Computed values

La₂Pd₂Sn (space group P4/mbm), (101) slab, 12.2-Å-thick slab; r2SCAN+SOC; work function Φ: 2.88 eV
CsVSe₂ (space group C2/c), (100) slab, 10.5-Å-thick slab; DFT (PBEsol); magnetic moment: 0.13 μB/atom